Computed values

* gas-phase dissociative ionization e⁻ + Si(nPr)F3 → Si(nPr)F2⁺ + F + 2 e⁻: B2GP-PLYP-D3(BJ)//ωB97X-D3(BJ) (remark: not checked against measurements) thermochemical threshold energy at 0 K 14.17 eV
* gas-phase dissociative electron attachment e⁻ + GeCpCl3 → GeCl3⁻ + Cp: r2SCAN-D4//ωB97X-D3(BJ) (remark: not checked against measurements) thermochemical threshold energy at 0 K -1.40 eV